Computed values

Within SevenNet-l3i5 (machine-learned potential), cubic perovskite BRh₃Y (+4.5% (110) biaxial strain) is found to have a ΔE vs. the undeformed cell of 40.50 meV/atom and a mean in-plane stress (negative in compression) of 9.691 GPa.
Within DFT (LDA), AlGaNP (P3m1) (-2% (101̄0) biaxial strain) is found to have a ΔE vs. the undeformed cell of 8.281 meV/atom and a mean in-plane stress (negative in compression) of -4.539 GPa.
LuO₃Y (P3m1) (uniaxially strained by +1% along [112̄0]) was studied in DFT-PBE, where its ΔE vs. the undeformed cell equals 0.274 meV/atom and its σ_uniaxial (tensile > 0) equals 0.644 GPa.
Within PET-OMAD-S (machine-learned potential), CN₃Ti₄ (R3̄m) (+0.75% (0001) biaxial strain) is found to have a ΔE vs. the undeformed cell of 1.675 meV/atom and a mean in-plane stress (negative in compression) of 3.765 GPa.
Within PET-OMAD-S (machine-learned potential), GeO₆Si₂ (C222) (-1.6% (010) biaxial strain) is found to have a ΔE vs. the undeformed cell of 4.194 meV/atom and a mean in-plane stress (negative in compression) of -2.826 GPa.
Within CHGNet 0.3.0 (machine-learned potential), AlBP₂ (Pm) (uniaxially strained by -1% along [001]) is found to have a ΔE vs. the undeformed cell of 0.402 meV/atom and a σ_uniaxial (tensile > 0) of -0.826 GPa.
graphite (C) (P63/mmc) (-0.8% biaxial strain in the (0001) plane) was studied in rev-vdW-DF2, where its ΔE vs. the undeformed cell equals 4.561 meV/atom and its mean in-plane stress (negative in compression) equals -10.38 GPa.
Within MACE-MPA-0 (machine-learned potential), coesite (silica) (-4.5% biaxial strain in (001), no Poisson relaxation) is found to have a ΔE vs. the undeformed cell of 39.43 meV/atom and a mean in-plane stress (negative in compression) of -12.91 GPa.
zirconium diselenide (P3̄m1) (uniaxially strained by +1% along [11̄00]) was studied in DFT (LDA), where its ΔE vs. the undeformed cell equals 0.826 meV/atom and its σ_uniaxial (tensile > 0) equals 1.105 GPa.
Ba2RuTaO6 (P4/mmm) (+2% biaxial strain in the (001) plane) was studied in PET-OMat-S (machine-learned potential), where its ΔE vs. the undeformed cell equals 11.59 meV/atom and its mean in-plane stress (negative in compression) equals 6.519 GPa.
Within Stillinger-Weber (force field), Cd2HgSeTe2 (P3m1) (+1.5% biaxial strain in the (0001) plane, other dimensions held) is found to have a ΔE vs. the undeformed cell of 4.688 meV/atom and a mean in-plane stress (negative in compression) of 1.520 GPa.
HfN (P63/mmc) (-3% biaxial strain in the (0001) plane) was studied in PET-MAD-S 1.6 (machine-learned potential), where its ΔE vs. the undeformed cell equals 37.82 meV/atom and its mean in-plane stress (negative in compression) equals -19.01 GPa.